DFT-r2SCAN gives SrCaPd2Ga4Si2 (No. 5) an electronic density of states near the Fermi level (within about 0.4 eV) of 0.299 states/eV per atom, a Hill shear modulus of 38.69 GPa, an E_Hill of 100.7 GPa, a CaPdGa2Si–SrPdGa2Si mixing energy (Imm2 endmembers as reference) of 3.938 meV/atom, a Poisson's ratio (Voigt–Reuss–Hill average) of 0.302 and an aggregate compressional wave velocity VP of 4.776 km/s.
DFT-HSE06 gives a neutral vacancy on the strontium sublattice in SrAu2Al2 (No. 129) (periodic cell with 40 atoms) an electronic density of states near the Fermi level (within about 0.4 eV) of 0.418 states/eV per atom.
MS-PBEl gives a substitutional nickel impurity at the cobalt site (6-fold site) in Hf4Co7Ge6 (No. 229) (with 14.3% nickel) an electronic density of states near the Fermi level (within about 0.4 eV) of 0.564 states/eV per atom.
DFT-HSE06 gives Ca2RhAl3 (P63/mmc) an electronic density of states near the Fermi level (within about 0.4 eV) of 0.400 states/eV per atom.
DFT-HSE06 gives a neutral Te vacancy (site 3 of 3) in Sc5SbTe5 (P-1) (33-atom cell) an electronic density of states near the Fermi level (within about 0.4 eV) of 0.376 states/eV per atom.
optB88-vdW predicts that the neutral nitrogen self-interstitial in ScHf5N5 (No. 2) (periodic cell with 33 atoms) has an electronic density of states near the Fermi level (within about 0.4 eV) of 0.301 states/eV per atom.
rev-vdW-DF2 gives TiBi2 (No. 70) an electronic density of states near the Fermi level (within about 0.4 eV) of 0.608 states/eV per atom.
r²SCAN+SOC predicts that a neutral Cu vacancy in CuZnBi (F-43m) (24-atom cell) has an electronic density of states near the Fermi level (within about 0.4 eV) of 0.304 states/eV per atom.
WC gives Ti3Mn5In (No. 44) an electronic density of states near the Fermi level (within about 0.4 eV) of 0.938 states/eV per atom.
DFT-PBEsol gives a substitutional manganese impurity at the cobalt site in delafossite PtCoO2 (1 of 7 replaced) an electronic density of states near the Fermi level (within about 0.4 eV) of 0.408 states/eV per atom, a spin polarization near the Fermi level of -24.83 %, a total spin magnetic moment of the cell of 2.163 Bohr magnetons and a maximum spin magnetic moment on a single atom of 2.144 Bohr magnetons.
DFT-r2SCAN predicts that a neutral Mo-on-V antisite (next to 4 Mo, 4 Pd and 6 V) in V3Mo2Pd (P4/mmm) (24-atom cell) has an electronic density of states near the Fermi level (within about 0.4 eV) of 0.902 states/eV per atom.
r²SCAN+SOC gives a neutral vacancy on the tungsten sublattice (next to 9 Nb and 5 W) in Nb4W3 (No. 1) (periodic cell with 35 atoms) an electronic density of states near the Fermi level (within about 0.4 eV) of 0.809 states/eV per atom.
MS0 gives a neutral Zr vacancy in HfZrS3Te (P-3m1) (36-atom cell) an electronic density of states near the Fermi level (within about 0.4 eV) of 0.168 states/eV per atom.
BLYP gives the neutral argon interstitial in CaMgIn (No. 157) (periodic cell with 27 atoms) an electronic density of states near the Fermi level (within about 0.4 eV) of 0.531 states/eV per atom.
WC predicts that a substitutional yttrium impurity at the lanthanum site in LaIr2Al3 (No. 191) (1 of 6 replaced) has an electronic density of states near the Fermi level (within about 0.4 eV) of 0.565 states/eV per atom.
DFT-r2SCAN predicts that a neutral vacancy on the silicon sublattice (site 1 of 3) in La2RuNi3Si4 (No. 115) (periodic cell with 30 atoms) has an electronic density of states near the Fermi level (within about 0.4 eV) of 0.509 states/eV per atom.